Relaxed structures from a DFT study of these cases:
- a layer of atomic F on the Al-terminated Al3Ti(110) surface; 5.7 F atoms/nm²
- subsurface interstitial F under the Al-terminated Al3Ti(110) surface
- inward diffusion of F at the Al-terminated Al3Ti(110) surface
- outward diffusion of F at the Al-terminated Al3Ti(110) surface
- the transition state for diffusion of F into the Al-terminated Al3Ti(110) surface

They can include metastable forms, forms that only their symmetry keeps from distorting, and reference structures, such as a clean host or a free molecule. Many lattices were held, and may come from another functional. Learned potentials proposed many of the starting structures, and made any amorphous part.

A slab (42 Al, 4 F and 12 Ti atoms), relaxed in rev-vdW-DF2 with the first 18 atoms held:
58
Lattice="9.1961 0 0 -4.0263 7.6053 0 0 0 24.3" pbc="T T F"
Al 4.598 0 5.5
Al 6.992 1.268 5.5
Al 0.191 2.535 5.5
Al 2.585 3.803 5.5
Al 4.979 5.07 5.5
Al -1.823 6.338 5.5
Ti 0 0 6.854
Al 2.394 1.268 6.854
Ti 4.789 2.535 6.854
Al -2.013 3.803 6.854
Ti 0.381 5.07 6.854
Al 2.776 6.338 6.854
Al 4.598 0 8.209
Al 6.992 1.268 8.209
Al 0.191 2.535 8.209
Al 2.585 3.803 8.209
Al 4.979 5.07 8.209
Al -1.823 6.338 8.209
Al 0.001 -0.001 9.58
Ti 2.393 1.267 9.619
Al 4.788 2.534 9.565
Ti -2.013 3.803 9.62
Al 0.382 5.07 9.565
Ti 2.777 6.338 9.618
Al 4.598 -0.001 10.927
Al 6.994 1.268 10.936
Al 0.189 2.534 10.936
Al 2.585 3.802 10.927
Al 4.982 5.071 10.936
Al -1.824 6.336 10.936
Ti 0 0 12.338
Al 2.383 1.26 12.292
Ti 4.776 2.528 12.281
Al -2.012 3.801 12.292
Ti 0.394 5.077 12.281
Al 2.788 6.343 12.292
Al 4.599 0 13.628
Al 6.98 1.274 13.648
Al 0.192 2.549 13.647
Al 2.585 3.802 13.629
Al 4.978 5.056 13.648
Al -1.81 6.331 13.647
Ti 2.377 1.259 14.949
Ti 2.793 6.347 14.949
Ti -2.014 3.804 14.981
Al 4.767 2.526 15.06
Al 0.4 5.084 15.06
Al -0.001 0.003 15.338
Al 7.003 1.353 16.33
Al 0.115 2.576 16.329
Al 5.053 5.035 16.331
Al -1.834 6.258 16.331
Al 4.593 0.004 16.38
Al 2.585 3.81 16.38
F 5.757 0.775 17.631
F 1.293 3.281 17.63
F 3.882 4.321 17.635
F -0.584 6.826 17.634

A slab (42 Al, 4 F and 12 Ti atoms), relaxed in rev-vdW-DF2 with the first 18 atoms held:
58
Lattice="9.1961 0 0 -4.0263 7.6053 0 0 0 24.3" pbc="T T F"
Al 4.598 0 5.5
Al 6.992 1.268 5.5
Al 0.191 2.535 5.5
Al 2.585 3.803 5.5
Al 4.979 5.07 5.5
Al -1.823 6.338 5.5
Ti 0 0 6.854
Al 2.394 1.268 6.854
Ti 4.789 2.535 6.854
Al -2.013 3.803 6.854
Ti 0.381 5.07 6.854
Al 2.776 6.338 6.854
Al 4.598 0 8.209
Al 6.992 1.268 8.209
Al 0.191 2.535 8.209
Al 2.585 3.803 8.209
Al 4.979 5.07 8.209
Al -1.823 6.338 8.209
Ti 2.394 1.27 9.618
Al 4.789 2.537 9.572
Ti -2.013 3.803 9.617
Al 0.381 5.072 9.572
Ti 2.774 6.34 9.618
Al -4.025 7.603 9.564
Al 4.595 0.003 10.938
Al 6.989 1.269 10.93
Al 0.192 2.539 10.93
Al 2.586 3.808 10.938
Al 4.98 5.073 10.935
Al -1.824 6.34 10.935
Ti -0.002 0.006 12.278
Al 2.396 1.283 12.292
Ti 4.789 2.553 12.307
Al -2.013 3.804 12.293
Ti 0.368 5.081 12.307
Al 2.764 6.346 12.291
Al 6.993 1.267 13.634
Al 0.193 2.535 13.634
Al 2.598 3.809 13.654
Al 4.982 5.082 13.651
Al -1.832 6.343 13.65
Al 0.561 7.599 13.654
Ti 2.39 1.295 14.964
Ti -2.01 3.798 14.951
Ti 2.756 6.357 14.963
Al -0.013 0.024 15.054
Al 4.805 2.536 15.177
Al 0.372 5.058 15.177
Al 4.67 0.003 16.349
Al 7 1.215 16.338
Al 0.231 2.5 16.337
Al 2.543 3.745 16.349
Al 4.923 5.081 16.393
Al -1.8 6.391 16.393
F -0.947 1.79 17.643
F -3.097 5.852 17.625
F 3.77 4.326 17.671
F -0.526 6.921 17.671

A slab (42 Al, 4 F and 12 Ti atoms), relaxed in rev-vdW-DF2 with the first 18 atoms held:
58
Lattice="9.1961 0 0 -4.0263 7.6053 0 0 0 24.3" pbc="T T F"
Al 4.598 0 5.5
Al 6.992 1.268 5.5
Al 0.191 2.535 5.5
Al 2.585 3.803 5.5
Al 4.979 5.07 5.5
Al -1.823 6.338 5.5
Ti 0 0 6.854
Al 2.394 1.268 6.854
Ti 4.789 2.535 6.854
Al -2.013 3.803 6.854
Ti 0.381 5.07 6.854
Al 2.776 6.338 6.854
Al 4.598 0 8.209
Al 6.992 1.268 8.209
Al 0.191 2.535 8.209
Al 2.585 3.803 8.209
Al 4.979 5.07 8.209
Al -1.823 6.338 8.209
Ti 2.395 1.267 9.616
Al 4.791 2.533 9.581
Ti -2.013 3.801 9.623
Al 0.38 5.07 9.554
Ti 2.776 6.336 9.621
Al 5.169 7.603 9.572
Al 4.6 -0.001 10.928
Al 0.19 2.53 10.917
Al 2.59 3.801 10.93
Al 4.98 5.066 10.945
Al -1.824 6.336 10.928
Al 6.992 1.264 10.958
Ti 0.375 5.063 12.249
Al 2.401 1.27 12.286
Ti 4.789 2.528 12.337
Al 7.174 3.79 12.303
Al 2.782 6.335 12.297
Ti -4.012 7.598 12.305
Al 0.202 2.543 13.59
Al 2.582 3.807 13.64
Al -1.824 6.332 13.639
Al 0.555 7.58 13.618
Al 6.987 1.258 13.7
Al 4.985 5.077 13.67
Ti 2.399 1.278 14.934
Ti 7.195 3.751 14.982
Al 0.377 5.057 15.005
Ti 2.771 6.348 14.981
Al -0.018 0.07 15.163
Al 4.797 2.5 15.333
Al 0.146 2.597 16.281
Al 2.579 3.882 16.319
Al 4.882 5.098 16.34
Al 0.66 7.555 16.281
Al -1.823 6.331 16.355
Al 7.006 1.25 16.595
F 1.334 3.265 17.587
F 6.12 5.737 17.603
F -0.529 6.858 17.576
F 7.145 1.231 18.295

A slab (42 Al, 4 F and 12 Ti atoms), relaxed in rev-vdW-DF2 with the first 18 atoms held:
58
Lattice="9.1961 0 0 -4.0263 7.6053 0 0 0 24.3" pbc="T T F"
Al 4.598 0 5.5
Al 6.992 1.268 5.5
Al 0.191 2.535 5.5
Al 2.585 3.803 5.5
Al 4.979 5.07 5.5
Al -1.823 6.338 5.5
Ti 0 0 6.854
Al 2.394 1.268 6.854
Ti 4.789 2.535 6.854
Al -2.013 3.803 6.854
Ti 0.381 5.07 6.854
Al 2.776 6.338 6.854
Al 4.598 0 8.209
Al 6.992 1.268 8.209
Al 0.191 2.535 8.209
Al 2.585 3.803 8.209
Al 4.979 5.07 8.209
Al -1.823 6.338 8.209
Al -0.002 0.003 9.572
Ti 2.394 1.267 9.614
Al 4.792 2.53 9.572
Ti 7.181 3.804 9.62
Al 0.381 5.07 9.565
Ti 2.777 6.336 9.62
Al 4.603 0.001 10.935
Al 6.992 1.267 10.944
Al 0.185 2.534 10.936
Al 2.583 3.8 10.928
Al 4.979 5.07 10.937
Al -1.821 6.34 10.929
Ti 0.004 0.012 12.305
Al 2.394 1.267 12.287
Ti 4.784 2.522 12.305
Al 7.17 3.808 12.298
Ti 0.381 5.07 12.28
Al 2.788 6.332 12.298
Al 4.611 0.004 13.649
Al 0.177 2.531 13.649
Al 2.56 3.801 13.631
Al -1.799 6.34 13.631
Al 6.992 1.267 13.673
Al 4.978 5.07 13.656
Ti 2.393 1.268 14.94
Ti 7.16 3.822 14.975
Ti 2.796 6.318 14.974
Al 0.38 5.073 15.063
Al 4.764 2.552 15.164
Al -4.006 7.592 15.164
Al 2.632 3.871 16.326
Al 4.978 5.07 16.339
Al -1.873 6.272 16.328
Al 6.991 1.274 16.41
Al 0.214 2.564 16.4
Al 0.539 7.581 16.398
F 1.392 3.328 17.642
F -0.629 6.808 17.644
F 5.711 0.738 17.669
F -0.92 1.79 17.674

A slab (42 Al, 4 F and 12 Ti atoms), relaxed in rev-vdW-DF2 with the first 18 atoms held:
58
Lattice="9.1961 0 0 -4.0263 7.6053 0 0 0 24.3" pbc="T T F"
Al 4.598 0 5.5
Al 6.992 1.268 5.5
Al 0.191 2.535 5.5
Al 2.585 3.803 5.5
Al 4.979 5.07 5.5
Al -1.823 6.338 5.5
Ti 0 0 6.854
Al 2.394 1.268 6.854
Ti 4.789 2.535 6.854
Al -2.013 3.803 6.854
Ti 0.381 5.07 6.854
Al 2.776 6.338 6.854
Al 4.598 0 8.209
Al 6.992 1.268 8.209
Al 0.191 2.535 8.209
Al 2.585 3.803 8.209
Al 4.979 5.07 8.209
Al -1.823 6.338 8.209
Al 0 0 9.576
Ti 2.395 1.264 9.628
Al 4.789 2.531 9.565
Ti -2.012 3.803 9.621
Al 0.38 5.073 9.557
Ti 2.775 6.338 9.625
Al 6.992 1.264 10.938
Al 0.191 2.528 10.931
Al 2.585 3.8 10.926
Al 4.977 5.073 10.937
Al -1.824 6.34 10.94
Al 0.575 7.602 10.943
Ti 0.386 5.062 12.245
Al 2.395 1.254 12.319
Ti 4.785 2.529 12.27
Al 7.178 3.801 12.288
Al 2.779 6.337 12.309
Ti 5.174 7.596 12.315
Al 0.189 2.523 13.63
Al 2.562 3.792 13.629
Al 6.986 1.262 13.651
Al 4.98 5.089 13.655
Al -1.804 6.343 13.681
Al 0.573 7.597 13.663
Ti 2.412 1.227 15.032
Al 4.772 2.667 15.024
Ti 7.171 3.759 14.972
Al 0.355 5.04 14.971
Ti 2.734 6.371 14.99
Al -3.999 7.588 15.309
Al 6.98 1.283 16.343
Al 0.079 2.579 16.294
Al 2.557 3.997 16.294
Al 4.933 5.046 16.335
Al -1.866 6.036 16.374
F 3.561 0.965 16.737
Al 0.836 7.263 16.778
F 1.381 3.199 17.524
F -0.526 6.354 17.678
F 5.889 0.76 17.86

A slab (42 Al, 4 F and 12 Ti atoms), relaxed in rev-vdW-DF2 with the first 18 atoms held:
58
Lattice="9.1961 0 0 -4.0263 7.6053 0 0 0 24.3" pbc="T T F"
Al 4.598 0 5.5
Al 6.992 1.268 5.5
Al 0.191 2.535 5.5
Al 2.585 3.803 5.5
Al 4.979 5.07 5.5
Al -1.823 6.338 5.5
Ti 0 0 6.854
Al 2.394 1.268 6.854
Ti 4.789 2.535 6.854
Al -2.013 3.803 6.854
Ti 0.381 5.07 6.854
Al 2.776 6.338 6.854
Al 4.598 0 8.209
Al 6.992 1.268 8.209
Al 0.191 2.535 8.209
Al 2.585 3.803 8.209
Al 4.979 5.07 8.209
Al -1.823 6.338 8.209
Ti 2.4 1.263 9.618
Al 4.792 2.528 9.575
Ti 7.176 3.812 9.606
Al 0.381 5.067 9.57
Ti 2.778 6.33 9.624
Al -4.026 7.603 9.568
Al 7.005 1.285 10.936
Al 0.161 2.534 10.924
Al 2.574 3.776 10.942
Al 4.971 5.071 10.939
Al -1.818 6.346 10.932
Al 0.603 7.6 10.953
Al 2.436 1.2 12.288
Ti 4.793 2.518 12.309
Al 7.133 3.882 12.276
Ti 0.384 5.062 12.289
Al 2.818 6.264 12.302
Ti -4.014 7.6 12.291
Al 0.456 2.606 13.525
Al 6.761 1.075 13.552
Al 2.682 3.844 13.667
Al 4.991 5.093 13.695
Al -1.839 6.341 13.667
Al 0.467 7.541 13.698
F 8.034 2.168 14.389
Ti 2.367 1.287 14.967
Ti 2.784 6.34 15.004
Ti 7.115 3.891 15.092
Al 0.402 5.034 15.101
Al 4.774 2.501 15.215
Al -4.001 7.584 15.372
Al 2.609 3.868 16.361
Al 4.944 5.067 16.366
Al -1.862 6.289 16.356
Al 0.584 7.584 16.444
Al 6.984 1.292 16.527
Al 0.204 2.582 16.513
F -0.641 6.856 17.665
F 5.738 0.677 17.796
F 1.434 3.293 17.751

A slab (42 Al, 4 F and 12 Ti atoms), relaxed in rev-vdW-DF2 with the first 18 atoms held:
58
Lattice="9.1961 0 0 -4.0263 7.6053 0 0 0 24.3" pbc="T T F"
Al 4.598 0 5.5
Al 6.992 1.268 5.5
Al 0.191 2.535 5.5
Al 2.585 3.803 5.5
Al 4.979 5.07 5.5
Al -1.823 6.338 5.5
Ti 0 0 6.854
Al 2.394 1.268 6.854
Ti 4.789 2.535 6.854
Al -2.013 3.803 6.854
Ti 0.381 5.07 6.854
Al 2.776 6.338 6.854
Al 4.598 0 8.209
Al 6.992 1.268 8.209
Al 0.191 2.535 8.209
Al 2.585 3.803 8.209
Al 4.979 5.07 8.209
Al -1.823 6.338 8.209
Al -0.001 0 9.565
Ti 2.394 1.274 9.622
Al 4.789 2.537 9.577
Ti 7.187 3.792 9.603
Al 0.377 5.076 9.565
Ti 2.772 6.339 9.628
Al 6.988 1.251 10.938
Al 0.196 2.533 10.928
Al 2.596 3.83 10.939
Al -1.837 6.317 10.917
Al 4.573 0.005 10.96
Al 5.002 5.069 10.954
Ti 0.005 0.015 12.284
Al 2.355 1.357 12.291
Ti 4.786 2.528 12.31
Al 7.231 3.701 12.263
Ti 0.383 5.075 12.276
Al 2.759 6.383 12.309
Al -1.564 6.558 13.503
Al 4.694 4.966 13.597
Al 4.722 0.07 13.714
Al 7.022 1.26 13.692
Al 0.166 2.517 13.674
Al 2.455 3.76 13.679
F -2.817 5.442 14.271
Ti 2.395 1.245 14.975
Ti 2.806 6.307 15.007
Ti 7.206 3.706 15.08
Al 0.362 5.1 15.087
Al 4.753 2.554 15.212
Al -0.004 0.034 15.392
Al 7 1.306 16.396
Al 0.15 2.563 16.365
Al 2.572 3.854 16.369
Al 4.883 5.085 16.454
Al -1.825 6.276 16.473
Al 0.604 7.562 16.461
F 5.79 0.73 17.725
F 1.315 3.26 17.666
F -0.58 6.878 17.752

A slab (42 Al, 4 F and 12 Ti atoms), relaxed in rev-vdW-DF2 with the first 18 atoms held:
58
Lattice="9.1961 0 0 -4.0263 7.6053 0 0 0 24.3" pbc="T T F"
Al 4.598 0 5.5
Al 6.992 1.268 5.5
Al 0.191 2.535 5.5
Al 2.585 3.803 5.5
Al 4.979 5.07 5.5
Al -1.823 6.338 5.5
Ti 0 0 6.854
Al 2.394 1.268 6.854
Ti 4.789 2.535 6.854
Al -2.013 3.803 6.854
Ti 0.381 5.07 6.854
Al 2.776 6.338 6.854
Al 4.598 0 8.209
Al 6.992 1.268 8.209
Al 0.191 2.535 8.209
Al 2.585 3.803 8.209
Al 4.979 5.07 8.209
Al -1.823 6.338 8.209
Al 0.38 5.074 9.548
Ti 2.391 1.267 9.59
Al 4.793 2.532 9.556
Ti 7.182 3.802 9.638
Al 5.163 7.603 9.567
Ti 2.774 6.335 9.66
Al 0.18 2.542 10.932
Al 2.58 3.807 10.923
Al -1.817 6.324 10.934
Al 0.573 7.596 10.933
Al 6.99 1.27 10.957
Al 4.981 5.066 10.957
Al 2.395 1.266 12.221
Ti 4.782 2.524 12.249
Ti 0.382 5.068 12.268
Ti 5.158 7.598 12.286
Al 7.175 3.8 12.355
Al 2.768 6.33 12.393
Al 4.614 0.095 13.64
Al 0.229 2.41 13.622
Al 2.659 3.763 13.616
Al -1.89 6.453 13.616
Al 7.009 1.283 13.689
Al 5.016 5.082 13.686
F 0.094 4.981 14.372
Ti 2.442 1.288 14.84
Al 4.875 2.575 15.06
Ti -1.83 3.902 15.132
Ti 2.829 6.324 15.125
Al 0.036 0.014 15.247
Al 0.499 5.166 16.151
Al 5.081 5.066 16.348
Al 7.079 1.381 16.374
Al 0.292 2.47 16.412
Al 2.761 3.748 16.359
Al -1.865 6.465 16.436
Al 4.573 0.209 16.487
F 5.801 0.925 17.705
F 1.711 2.803 17.665
F -0.843 7.451 17.731

A slab (42 Al, 4 F and 12 Ti atoms), relaxed in rev-vdW-DF2 with the first 18 atoms held:
58
Lattice="9.1961 0 0 -4.0263 7.6053 0 0 0 24.3" pbc="T T F"
Al 4.598 0 5.5
Al 6.992 1.268 5.5
Al 0.191 2.535 5.5
Al 2.585 3.803 5.5
Al 4.979 5.07 5.5
Al -1.823 6.338 5.5
Ti 0 0 6.854
Al 2.394 1.268 6.854
Ti 4.789 2.535 6.854
Al -2.013 3.803 6.854
Ti 0.381 5.07 6.854
Al 2.776 6.338 6.854
Al 4.598 0 8.209
Al 6.992 1.268 8.209
Al 0.191 2.535 8.209
Al 2.585 3.803 8.209
Al 4.979 5.07 8.209
Al -1.823 6.338 8.209
Al 0.382 5.072 9.543
Ti 2.392 1.266 9.634
Al 4.8 2.527 9.568
Ti -2.006 3.805 9.643
Ti 2.773 6.334 9.638
Al 5.169 7.593 9.57
Al 4.603 0.012 10.941
Al 6.981 1.262 10.947
Al 0.165 2.493 10.891
Al 2.63 3.798 10.883
Al 4.998 5.073 10.949
Al -1.83 6.341 10.941
Ti 0.356 5.14 12.205
Ti 0.01 0.01 12.317
Al 2.407 1.23 12.323
Ti 4.771 2.521 12.308
Al 2.818 6.305 12.335
Al 7.19 3.755 12.35
F 1.114 3.635 13.395
Al 6.853 1.23 13.681
Al 5.093 5.159 13.683
Al -1.767 6.325 13.674
Al 0.567 7.57 13.673
Al -0.013 2.231 13.814
Al 2.921 3.819 13.758
Ti 2.423 1.2 15.013
Ti 2.821 6.339 15.021
Ti 7.155 3.795 15.076
Al 4.795 2.463 15.245
Al 0.322 5.236 15.226
Al -3.989 7.565 15.393
Al 7.034 1.282 16.392
Al 0.101 2.631 16.398
Al 2.585 3.902 16.365
Al 4.98 5.012 16.353
Al -1.871 6.302 16.444
Al 4.552 0.043 16.544
F 5.812 0.713 17.749
F 1.329 3.32 17.653
F -0.649 6.877 17.803

A slab (42 Al, 4 F and 12 Ti atoms), relaxed in rev-vdW-DF2 with the first 18 atoms held:
58
Lattice="9.1961 0 0 -4.0263 7.6053 0 0 0 24.3" pbc="T T F"
Al 4.598 0 5.5
Al 6.992 1.268 5.5
Al 0.191 2.535 5.5
Al 2.585 3.803 5.5
Al 4.979 5.07 5.5
Al -1.823 6.338 5.5
Ti 0 0 6.854
Al 2.394 1.268 6.854
Ti 4.789 2.535 6.854
Al -2.013 3.803 6.854
Ti 0.381 5.07 6.854
Al 2.776 6.338 6.854
Al 4.598 0 8.209
Al 6.992 1.268 8.209
Al 0.191 2.535 8.209
Al 2.585 3.803 8.209
Al 4.979 5.07 8.209
Al -1.823 6.338 8.209
Al -0.004 0.059 9.573
Ti 2.411 1.272 9.64
Al 4.792 2.553 9.586
Ti 7.177 3.8 9.644
Al 0.365 5.088 9.567
Ti 2.802 6.319 9.659
Al 5.026 5.17 10.811
Al 7.008 1.256 10.945
Al 2.501 3.806 10.88
Al 0.59 7.575 10.938
Al 0.185 2.529 10.95
Al -1.806 6.328 10.962
Al 2.411 1.301 12.319
Ti 4.842 2.372 12.303
Al -1.898 3.747 12.349
Ti 0.452 5.075 12.304
Ti 0.057 0.048 12.352
Al 2.794 6.422 12.362
F 4.574 4.364 12.554
Al 7.003 1.287 13.733
Al 0.192 2.519 13.702
Al -1.722 6.341 13.651
Al 0.616 7.6 13.701
Al 2.458 3.849 13.791
Al 5.103 5.388 14.03
Ti 2.433 1.313 14.972
Ti -1.985 3.841 15.089
Al 0.397 5.143 15.131
Ti 2.832 6.363 15.065
Al 4.804 2.571 15.225
Al 0.023 0.113 15.446
Al 7.038 1.403 16.419
Al 0.168 2.674 16.391
Al 2.662 3.883 16.433
Al -1.847 6.339 16.363
Al 4.594 0.059 16.455
Al 5.038 5.02 16.553
F 5.812 0.747 17.706
F 1.364 3.317 17.696
F -0.588 6.884 17.692

A slab (42 Al, 4 F and 12 Ti atoms), relaxed in rev-vdW-DF2 with the first 18 atoms held:
58
Lattice="9.1961 0 0 -4.0263 7.6053 0 0 0 24.3" pbc="T T F"
Al 4.598 0 5.5
Al 6.992 1.268 5.5
Al 0.191 2.535 5.5
Al 2.585 3.803 5.5
Al 4.979 5.07 5.5
Al -1.823 6.338 5.5
Ti 0 0 6.854
Al 2.394 1.268 6.854
Ti 4.789 2.535 6.854
Al -2.013 3.803 6.854
Ti 0.381 5.07 6.854
Al 2.776 6.338 6.854
Al 4.598 0 8.209
Al 6.992 1.268 8.209
Al 0.191 2.535 8.209
Al 2.585 3.803 8.209
Al 4.979 5.07 8.209
Al -1.823 6.338 8.209
Al 9.193 0.001 9.571
Ti 2.39 1.264 9.618
Al 4.787 2.53 9.569
Ti -2.014 3.803 9.612
Al 0.384 5.074 9.556
Ti 2.781 6.337 9.645
Al 6.999 1.261 10.945
Al 0.183 2.529 10.926
Al 2.585 3.803 10.934
Al 4.981 5.076 10.939
Al -1.826 6.333 10.924
Al 0.575 7.601 10.94
Ti 0.021 0.005 12.343
Al 2.39 1.26 12.294
Ti 4.771 2.513 12.287
Al 7.159 3.794 12.278
Ti 0.391 5.071 12.255
Al 2.802 6.349 12.364
Al 0.146 2.657 13.609
Al 2.55 3.784 13.628
Al -1.725 6.24 13.614
Al 6.903 1.293 13.661
Al 4.956 4.992 13.653
Al 0.556 7.585 13.655
F 0.216 0.161 14.539
Ti 2.2 1.164 14.965
Ti 7.133 3.766 14.983
Al 0.409 5.063 15.024
Al 4.663 2.469 15.094
Ti 2.818 6.314 15.089
Al 2.558 3.789 16.323
Al 4.972 4.908 16.339
Al 6.899 1.397 16.385
Al 0.039 2.671 16.416
Al -1.846 6.113 16.387
Al 0.514 7.575 16.401
Al 5.115 7.577 16.398
F -0.552 6.688 17.641
F 5.63 0.806 17.674
F 1.287 3.385 17.654

A slab (42 Al, 4 F and 12 Ti atoms), relaxed in rev-vdW-DF2 with the first 18 atoms held:
58
Lattice="9.1961 0 0 -4.0263 7.6053 0 0 0 24.3" pbc="T T F"
Al 4.598 0 5.5
Al 6.992 1.268 5.5
Al 0.191 2.535 5.5
Al 2.585 3.803 5.5
Al 4.979 5.07 5.5
Al -1.823 6.338 5.5
Ti 0 0 6.854
Al 2.394 1.268 6.854
Ti 4.789 2.535 6.854
Al -2.013 3.803 6.854
Ti 0.381 5.07 6.854
Al 2.776 6.338 6.854
Al 4.598 0 8.209
Al 6.992 1.268 8.209
Al 0.191 2.535 8.209
Al 2.585 3.803 8.209
Al 4.979 5.07 8.209
Al -1.823 6.338 8.209
Al -0.006 0.01 9.587
Al 4.784 2.573 9.564
Ti -2.008 3.801 9.63
Al 0.384 5.082 9.579
Ti 2.415 1.254 9.657
Ti 2.777 6.336 9.651
Al 4.622 0.048 10.809
Al 0.189 2.522 10.944
Al 2.589 3.801 10.93
Al 4.994 5.065 10.936
Al -1.864 6.334 10.917
Al 6.996 1.255 10.97
Ti 0.038 0.005 12.348
Al 2.368 1.326 12.341
Ti 4.812 2.548 12.271
Al -1.994 3.812 12.325
Ti 0.406 5.012 12.272
Al 2.918 6.244 12.366
F 0.479 7.095 12.643
Al 6.997 1.255 13.681
Al 0.175 2.551 13.696
Al 2.598 3.81 13.687
Al 5.027 5.068 13.69
Al -1.89 6.389 13.727
Al 4.695 0.044 14.522
Ti 2.395 1.325 15.007
Al 4.799 2.69 15.023
Ti -1.967 3.859 15.04
Al 0.492 4.995 15.143
Ti 2.915 6.257 15.131
Al 0.044 0.019 15.37
Al 6.894 1.371 16.343
Al 0.133 2.555 16.428
Al 5.07 5.066 16.385
Al -1.684 6.333 16.376
Al 2.622 3.732 16.48
Al 3.858 0.911 17.082
F 5.558 1.048 17.744
F 1.218 3.332 17.753
F -0.657 6.938 17.909

A slab (42 Al, 4 F and 12 Ti atoms), relaxed in rev-vdW-DF2 with the first 18 atoms held:
58
Lattice="9.1961 0 0 -4.0263 7.6053 0 0 0 24.3" pbc="T T F"
Al 4.598 0 5.5
Al 6.992 1.268 5.5
Al 0.191 2.535 5.5
Al 2.585 3.803 5.5
Al 4.979 5.07 5.5
Al -1.823 6.338 5.5
Ti 0 0 6.854
Al 2.394 1.268 6.854
Ti 4.789 2.535 6.854
Al -2.013 3.803 6.854
Ti 0.381 5.07 6.854
Al 2.776 6.338 6.854
Al 4.598 0 8.209
Al 6.992 1.268 8.209
Al 0.191 2.535 8.209
Al 2.585 3.803 8.209
Al 4.979 5.07 8.209
Al -1.823 6.338 8.209
Al -0.004 0.006 9.578
Ti 2.387 1.27 9.623
Al 4.79 2.534 9.564
Ti -2.011 3.809 9.63
Al 0.381 5.077 9.564
Ti 2.785 6.329 9.607
Al 0.155 2.543 10.946
Al 2.58 3.792 10.921
Al 5.001 5.064 10.935
Al 0.6 7.605 10.917
Al 6.983 1.252 10.953
Al -1.811 6.365 10.95
Ti 0.004 0.007 12.318
Al 2.333 1.351 12.292
Ti 4.766 2.544 12.274
Al 7.148 3.861 12.313
Ti 0.378 5.07 12.274
Al 2.85 6.221 12.264
Al 0.255 7.538 13.506
Al 7.233 1.467 13.594
Al 0.293 2.611 13.7
Al 2.599 3.814 13.663
Al 4.966 5.049 13.705
Al -1.932 6.286 13.691
F 5.951 0.272 14.167
Ti 2.403 1.251 14.977
Ti 7.189 3.785 15.051
Al 0.391 5.098 15.083
Ti 2.849 6.263 15.084
Al 4.756 2.541 15.248
Al 0.003 0.027 15.338
Al 0.17 2.592 16.388
Al 2.627 3.841 16.367
Al 5.01 5.053 16.374
Al -1.838 6.256 16.358
Al 7.028 1.392 16.534
Al 0.673 7.553 16.625
F 1.385 3.282 17.671
F -0.651 6.862 17.727
F 5.754 0.881 17.889

A slab (42 Al, 4 F and 12 Ti atoms), relaxed in rev-vdW-DF2 with the first 18 atoms held:
58
Lattice="9.1961 0 0 -4.0263 7.6053 0 0 0 24.3" pbc="T T F"
Al 4.598 0 5.5
Al 6.992 1.268 5.5
Al 0.191 2.535 5.5
Al 2.585 3.803 5.5
Al 4.979 5.07 5.5
Al -1.823 6.338 5.5
Ti 0 0 6.854
Al 2.394 1.268 6.854
Ti 4.789 2.535 6.854
Al -2.013 3.803 6.854
Ti 0.381 5.07 6.854
Al 2.776 6.338 6.854
Al 4.598 0 8.209
Al 6.992 1.268 8.209
Al 0.191 2.535 8.209
Al 2.585 3.803 8.209
Al 4.979 5.07 8.209
Al -1.823 6.338 8.209
Al 0 0.003 9.575
Ti 2.396 1.265 9.616
Al 4.791 2.529 9.561
Ti 7.179 3.801 9.624
Al 0.381 5.073 9.557
Ti 2.777 6.34 9.638
Al 4.606 0 10.946
Al 0.193 2.531 10.931
Al 2.588 3.806 10.926
Al 4.977 5.078 10.942
Al -1.819 6.338 10.929
Al 6.998 1.263 10.954
Ti 0.389 5.065 12.247
Ti 0.016 0.015 12.312
Al 2.404 1.265 12.296
Ti 4.786 2.527 12.259
Al 7.181 3.797 12.294
Al 2.79 6.351 12.342
Al 0.186 2.522 13.636
Al 2.589 3.804 13.626
Al -1.8 6.353 13.635
Al 4.607 0.013 13.673
Al 6.989 1.258 13.713
Al 4.991 5.09 13.651
Ti 2.441 1.244 14.948
Al 4.82 2.565 15.035
Ti -1.998 3.853 14.981
Al 0.396 4.969 14.951
Ti 2.795 6.331 15.087
Al -0.004 0.043 15.324
Al 2.692 3.716 16.328
Al 5.015 5.041 16.312
Al -1.84 6.323 16.33
Al 7.036 1.586 16.411
Al 0.235 2.604 16.356
Al 4.323 0.353 16.781
F 1.56 6.651 16.754
F 5.691 1.25 17.699
F 1.378 3.363 17.657
F -0.772 6.873 17.838

A slab (42 Al, 4 F and 12 Ti atoms), relaxed in rev-vdW-DF2 with the first 18 atoms held:
58
Lattice="9.1961 0 0 -4.0263 7.6053 0 0 0 24.3" pbc="T T F"
Al 4.598 0 5.5
Al 6.992 1.268 5.5
Al 0.191 2.535 5.5
Al 2.585 3.803 5.5
Al 4.979 5.07 5.5
Al -1.823 6.338 5.5
Ti 0 0 6.854
Al 2.394 1.268 6.854
Ti 4.789 2.535 6.854
Al -2.013 3.803 6.854
Ti 0.381 5.07 6.854
Al 2.776 6.338 6.854
Al 4.598 0 8.209
Al 6.992 1.268 8.209
Al 0.191 2.535 8.209
Al 2.585 3.803 8.209
Al 4.979 5.07 8.209
Al -1.823 6.338 8.209
Al 9.193 0.003 9.576
Ti 2.396 1.266 9.613
Al 4.793 2.524 9.557
Ti 7.181 3.799 9.624
Al 0.38 5.076 9.564
Ti 2.775 6.342 9.637
Al 0.189 2.541 10.929
Al 2.584 3.809 10.923
Al 4.978 5.069 10.935
Al -1.825 6.333 10.925
Al 6.997 1.265 10.962
Al 0.576 7.598 10.967
Ti 4.784 2.528 12.231
Ti 0.007 0.008 12.296
Al 2.401 1.263 12.281
Al 7.184 3.781 12.312
Ti 0.381 5.074 12.259
Al 2.775 6.357 12.349
Al 0.177 2.565 13.642
Al 2.578 3.802 13.627
Al 4.987 5.052 13.639
Al -1.803 6.348 13.619
Al 7 1.268 13.715
Al 0.578 7.599 13.761
Ti 2.372 1.292 14.925
Al 4.756 2.554 14.938
Ti 7.178 3.767 15.046
Al 0.407 5.011 15.021
Ti 2.826 6.328 15.112
Al -3.895 7.512 15.118
Al 0.151 2.443 16.344
Al 5.027 5.001 16.314
Al -1.705 6.266 16.324
Al 2.578 3.742 16.371
Al 6.656 1.7 16.684
F 2.68 7.499 16.807
Al 3.673 0.952 17.064
F 1.163 3.378 17.637
F 5.182 1.455 17.946
F -0.747 6.955 17.887
